Calculated properties

With r2SCAN meta-GGA, we obtain for an O atom (bonded to 1 Ga and 3 Zn; 3.77 Å from the defect) at interstitial H (charge -1; as H on metal; nearest metals In at 1.8 Å, Zn at 2.0 Å, In at 2.2 Å, In at 2.7 Å and Zn at 2.8 Å) in amorphous InGaZnO4 (remark: such values missed their lab check; a learned potential made the glass; usually not the lowest form at this charge) a ¹⁷O NMR quadrupolar coupling parameter C_Q of -1.53 MHz and an electric-field-gradient (EFG) asymmetry η of 0.86.